Computed values

In5P3Sb2 (space group C2), (100) surface, 9.7 Å film by HISS+SOC → calculated VBM–CBM gap 1.58 eV
Ru3Ir2NiAl2 (space group P4/mmm) by optB88-vdW → N(E) within ~0.2 eV of E$_F$ 0.722 states/eV per atom
La3ScAs4Te4 (space group Pm) by DFT (r2SCAN) → enthalpy of mixing ΔH$_{mix}$ from the Pnma end members ScAsTe and LaAsTe 20.35 meV per atom
TaPd2 (space group Immm), (010) surface, 5.8 Å film by HISS (remark: doubtful: it includes the strain energy of another functional's geometry) → surface energy per unit area 2.67 J m-2
Rb2RhCo2S4 (space group Fmmm), (110) surface, 9.8 Å film by r2SCAN+rVV10 (remark: doubtful: it includes the strain energy of another functional's geometry) → surface energy per unit area 0.93 J m-2
ScZrAl (space group I4mm) by DFT (r2SCAN) → formation energy from the elements -0.34 eV atom⁻¹
cubic Nb$_3$Ir (space group Pm-3n), copper dopant on a niobium site, 1 out of 24 by hybrid DFT (HSE06) → N(E) within ~0.4 eV of E$_F$ 0.485 states/eV per atom
rhombohedral ordered In$_{0.75}$Ga$_{0.25}$P$_{0.5}$Sb$_{0.5}$ (space group R3m), (11-20) face, 10.8 Å thin film by vdW-DF2 → conduction band minimum below the vacuum level 4.47 eV